Calculated properties

- near-interface H interstitial at SiO$_2$ on GaN(1-100), 3.3 Å into the amorphous SiO2 from interface 1, bonded to 1 O at charge +1, bonded to 1 Si at charge -1: HSE06 hybrid DFT (remark: one site in one model; its depth differs with its charge; this method missed its lab check) ε(+1/-1) − E$_{VBM}$, GaN 3.16 eV, E$_{CBM}$(GaN) − ε(+1/-1) 0.05 eV, (+1/-1) charge transition level above the a-SiO$_2$ VBM 4.16 eV, depth of the (+1/-1) defect level below the conduction band edge of amorphous SiO$_2$ 3.31 eV